DFT results

compound	space group	case	functional	remark	total magnetic moment per cell [Bohr magnetons]	largest on-site spin moment [Bohr magnetons]
In₃SeF₇	-	neutral vacancy on the fluorine sublattice (V_{F}) (site 1 of 3) in a sheet, supercell size: 33 atoms	PBEsol	doubtful	0.500	0.029
LiH₃O₂	C2/m	neutral vacancy on the hydrogen sublattice (V_{H}) (site 2 of 2), supercell size: 48 atoms	r²SCAN+D4	-	1	0.319